crystal, symmetry, method, reflectance (450 nm) [%], reflectance (550 nm) [%], reflectance (633 nm) [%], reflectance (650 nm) [%]
Fe3Pt2, P4/mmm, r2SCAN meta-GGA, 58, 60, 58, 57
Mn2Ni9In, P4/mmm, r2SCAN meta-GGA, 57, 62, 62, 62
MgPd2Ga4, P42/mnm, r2SCAN meta-GGA, 66, 68, 67, 66
MgHfRuRh, F-43m, r2SCAN meta-GGA, 43, 39, 57, 59
CoPt, Pmma, r2SCAN meta-GGA, 62, 66, 68, 68
La2IrAgGe4, Amm2, r2SCAN meta-GGA, 46, 47, 50, 50
Cu6TiVSe8, P-4m2, r2SCAN meta-GGA, 32, 27, 30, 29
Pd4PtAu, P4/mmm, r2SCAN meta-GGA, 64, 69, 72, 72
La2Ni2Zn, C2/c, r2SCAN meta-GGA, 58, 57, 58, 58
Sc3Pt12Al, P4/mmm, r2SCAN meta-GGA, 63, 59, 54, 53
Ba3Al3Si2, Cmcm, r2SCAN meta-GGA, 41, 42, 43, 43
Ba3Pt2, R-3m, r2SCAN+rVV10, 34, 25, 23, 23
PtTe2Br, C2/m, r2SCAN+rVV10, 60, 51, 46, 45
TiRh4Al3, P4/mmm, r2SCAN meta-GGA, 46, 44, 41, 40
Ca2MgIn6, P-3m1, r2SCAN meta-GGA, 71, 70, 70, 69
Mo3Cr, Fm-3m, r2SCAN meta-GGA, 61, 60, 60, 60
Mg6Ga5Sn, Cmmm, r2SCAN meta-GGA, 75, 70, 74, 73
SrRhAgP, P4/nmm, r2SCAN meta-GGA, 39, 44, 51, 55
platinum (Pt), R-3m, r2SCAN meta-GGA, 69, 75, 78, 78
ScGa, Cmmm, r2SCAN meta-GGA, 54, 51, 48, 48
YScW4, F-43m, r2SCAN meta-GGA, 60, 63, 57, 56
Mg3Ir3Cu2B, P-62m, r2SCAN meta-GGA, 47, 49, 50, 49
Ca6Ag5Ge, Cmmm, r2SCAN meta-GGA, 47, 63, 70, 70
La3Te2S, C2/m, r2SCAN+rVV10, 20, 16, 22, 27
Pd4Pt4Zn, I4/mmm, r2SCAN meta-GGA, 63, 69, 72, 72
HfTaMnFe, F-43m, r2SCAN meta-GGA, 56, 55, 53, 52
CaPd2Al4, P42/mnm, r2SCAN meta-GGA, 59, 65, 67, 67
Pd7Bi2Se2, C2/m, r2SCAN meta-GGA, 51, 53, 53, 54
YRh2Pt3, Cmmm, r2SCAN meta-GGA, 60, 64, 68, 69
VWN, P4/nmm, r2SCAN meta-GGA, 55, 53, 52, 51
hexagonal Mg2Ni, -, r2SCAN meta-GGA, 67, 56, 54, 55
Mo6Cr7, R-3m, r2SCAN meta-GGA, 62, 60, 62, 63